DFT results

When As₄Se₃SBr₄ (Cm, #8) is calculated with PET-OMat-S+D3(BJ) (machine-learned potential), the bulk modulus is 22 GPa.